| formula | space group | method | result |
|---|---|---|---|
| LiMnWCl6 (lithium manganese tungsten chloride) | P312 | r²SCAN | theoretical density 3.64 g/cm^3; energy above the lowest-energy combination of other phases 43 meV atom⁻¹; E_coh per atom 3.69 eV/atom |
| Tl2CdSnTe4 (thallium cadmium tin telluride) | I-42m | r2SCAN+rVV10 | theoretical density 7.31 g/cm^3; E_coh per atom 2.82 eV/atom |